{"compound": "Y2ScZn2", "space_group": "Immm", "method": "r2SCAN meta-GGA", "mean net atomic charge of Y from Bader analysis [e]": 1.40, "mean net atomic charge of Sc from Bader analysis [e]": 0.91, "mean net atomic charge of Zn from Bader analysis [e]": -1.85}
{"compound": "purple plague (AuAl2)", "space_group": "Fm-3m", "method": "r2SCAN meta-GGA", "N(E_F) [per eV per atom]": 0.29}
{"compound": "BaLa4Ag5", "space_group": "P4/mmm", "method": "r2SCAN meta-GGA", "N(E_F) [per eV per atom]": 0.80}
{"compound": "Fe15Si", "space_group": "Pm-3m", "method": "r2SCAN meta-GGA", "principal component of the electric field gradient at the silicon site [×10²¹ V/m²]": 0.00}